| Compound | Space group | System | Functional | Remark | Result | observed |
|---|---|---|---|---|---|---|
| rhombohedral HfTaCP | R3m, #160 | - | r2SCAN | - | cell volume per atom 14.2 Å^3/atom | - |
| tetragonal Ti6Os5Zn | P4/mmm, #123 | - | PBEsol | - | net magnetization 0.00 μB/atom | - |
| As2Cl5 | P-1 | - | derived from the Bethe-Salpeter equation (on r2SCAN's bands) and from G0W0 with the Bethe-Salpeter equation (from r2SCAN) | - | ΔE_ST/E_S 57 % | - |
| trigonal CuGe3SbSe5 | P3m1, #156 | - | HSE06 | - | net magnetization 0.00 μB/atom | - |
| trigonal SbTe2(11-21) surface | P-3m1, #164 | - | r2SCAN+rVV10 | - | surface energy σ 0.27 J/m^2 | - |
| AlMoO3 | R3c | temperature: 300 | Boltzmann equation in r2SCAN+U | without scattering by spins | isotropically averaged lattice contribution to the thermal conductivity at 300 K (DFT+U, r2SCAN functional) 13.6 W m-1 K-1; r2SCAN+U BTE phonon thermal conductivity κ_ph in the direction of poorest heat conduction at 300 K 12.94 W m-1 K-1; lattice thermal conductivity anisotropy κ_max/κ_min at 300 K (r2SCAN+U, BTE) 1.16 | - |
| triclinic Cs4HgCdSn2(-111) surface | P-1, #2 | - | r2SCAN+rVV10 | perhaps lowered by a distortion | surface energy σ 0.26 J/m^2 | - |
| orthorhombic ReOs2GaGe4 | Pnn2, #34 | temperature: 300 | Boltzmann equation in PET-MAD, on a structure that the potential relaxed and DFT didn't | - | average κ_L at 300 K (MLIP, BTE) 1.53 W m-1 K-1; highest principal lattice thermal conductivity at 300 K from the Peierls–Boltzmann equation with a machine-learned force field 1.78 W m-1 K-1; Boltzmann-transport lattice thermal conductivity κ_l along the poorest-conducting direction at 300 K from a machine-learned force field 1.24 W m-1 K-1; ratio of largest to smallest principal lattice thermal conductivity at 300 K from the phonon Boltzmann equation with a machine-learnt potential 1.44; directionally averaged lattice thermal conductivity κ_L of the isotopically pure crystal at 300 K from the phonon BTE with an ML potential 1.54 W m-1 K-1; avg. phonon linewidth/frequency (300 K, BTE, ML potential) 2.53 % | - |
| hexagonal AgI | P63mc, #186 | - | optB86b-vdW | - | E_f -0.18 eV/atom | AgI (iodargyrite, P63mc): formation enthalpy -61.8 kJ/mol (298 K) |
| rhombohedral Mg3Ti4N7 | R3, #146 | double counting: following, bands: r2scan, kelvin: 600, wavelength: 5000 | r2SCAN+DMFT at 600 K with no U on the anions | - | paramagnetic gap from the DMFT optics calculation 0.0 eV; R(5000 nm) from DMFT 89 %; absorption coefficient at a wavelength of 5000 nm from dynamical mean-field theory 26.8 per μm; ratio of DMFT to DFT optical spectral weight up to 0.5 eV 92 %; share of incident solar energy absorbed by a flat surface in DMFT 70 %; T_vis of a 10 nm metal film from DMFT 62 % | - |
| Cs2MgGeTe4 | Fddd | (021) surface | r2SCAN+rVV10 | - | surface energy σ 0.24 J/m^2 | - |
| trigonal Ni2Cr2Ge2O9(0001) surface | P-3c1, #165 | - | r2SCAN | - | surface energy σ 1.60 J/m^2 | - |
| Ba16NiZn2Si29 | Pmm2 | - | r2SCAN+rVV10 | - | crystal density 4.45 g/cm3; decomposition energy (negative if stable) 37 meV/atom; cohesive energy 4.28 eV/atom; DOS(E_F) 0.48 per eV per atom | - |
| tetragonal Al2PN | I-42d, #122 | temperature: 300, grain: 20 | Boltzmann equation in r2SCAN | - | average κ_L at 300 K (BTE, r2SCAN) 69.97 W m-1 K-1; minimum principal component of κ_ph(300 K) from the BTE at the r²SCAN level 66.84 W m-1 K-1; lattice thermal conductivity anisotropy ratio κ_max/κ_min at 300 K (BTE, r2SCAN) 1.07; mean ratio of phonon line width to phonon frequency at 300 K (DFT-BTE, r2SCAN) 0.30 %; off-diagonal fraction κ_OD/κ_L at 300 K (BTE, r2SCAN) 1.00 %; direction-averaged κ_L (r2SCAN, 300 K, 20 nm grains) 11.9 W m-1 K-1 | - |
| trigonal HfNb3C4 | P-3m1, #164 | - | PBEsol | - | cell volume per atom 11.3 Å^3/atom | - |
| cubic Mg4P6ON12 | I-43m, #217 | - | derived from first-order quasi-harmonic phonons in HSE06 (with r2SCAN's k-mesh correction) | - | thermoelastic relaxation strength at 300 K (HSE06) 2.16 parts per thousand | - |